Be2Sn2PAs3 (C2) was studied in rMS-RPBEl, where its volume equals 22.0 Å³/atom.